Simulation summary

| Crystal | Symmetry | System | experiment | Theory | Calculated E_gap [eV] |
|---|---|---|---|---|---|
| zinc-blende ZnSe | F-43m | - | band gap 2.7 eV (p-type) | LDA | 1.26 |
| zinc orthosilicate phase III | - | under +4.5% shear between [001] and [010] | unstrained Zn2SiO4 (willemite, R-3): band gap 5.4 eV | HSE06 | 4.64 |
| CaGaH5 | P21 | +1% biaxial strain in the (001) plane | - | DD-r2SCANH+SOC | 4.32 |
| MgCd4Hg3S8 | P3m1 | - | - | LDA | 0.23 |